formula & case & theory & remark & E$_{B}$(Mo 3d5/2) (E$_{F}$ = 0, calibrated to one experimental line) [eV] & Mo 3d5/2 BE shift from the substrate signal [eV] & initial-state part of BE(Mo 3d5/2) − BE(substrate Mo 3d5/2) [eV] & Mo 3d5/2 final-state shift vs. the substrate line [eV] \\
\hline
clean (110) surface of molybdenum & surface Mo atom (bonded to H and 10 Mo, and to S of the adsorbate; 0.1 Å above the adsorbate-free surface's top heavy atom) beside the adsorbed product of the step EtSH → SEt* + H* (EtSH dissociates at a bond to H), adsorbate coverage of 0.89 per nm² & r2SCAN ΔSCF on r2SCAN+rVV10 geometries & its lab check passed, but had no case like this; the product may have lower forms & 227.82 & -0.07 & 0.00 & -0.07 \\